DFT results

vacuum-separated Hf0.5Zr0.5O2 (111) slab containing 5 cation layers and constructed from the monoclinic structure (space group P21/c), alternating Hf/Zr layers, coverage of 1 NH3 per 49 Å² surface cell on each side by r²SCAN on r²SCAN+rVV10 geometries (remark: not checked against measurements; sensitive to the arrangement of H) → absolute vacuum-level difference between the two surfaces 0.02 eV
a free-standing (-111) film of 3 cation layers cut from monoclinic (P21/c) HfO2, with 4 H2O taken up on each face per 44 Å² cell by LDA on r²SCAN+rVV10 geometries (remark: not checked against measurements; some molecules are loosely bound and turn easily; sensitive to the arrangement of H) → absolute vacuum-level difference between the two surfaces 0.03 eV
a free-standing (010) film of 6 cation layers cut from polar orthorhombic (Pca21) ZrO2, polar axis c, with 1 NH3 taken up on each face per 27 Å² cell by r²SCAN+rVV10 (remark: not checked against measurements; sensitive to the arrangement of H) → absolute vacuum-level difference between the two surfaces 0.00 eV, ionisation energy minus that of the adsorbate-free film (taken from the bulk valence band edge, mean of both sides) -1.98 eV